At the HSE level, Sc<sub>5</sub>Zn<sub>4</sub>Al (110) (P4/mmm, no. 123) (d<sub>slab</sub> = 9.3 Å) shows a work function of 3.91 eV.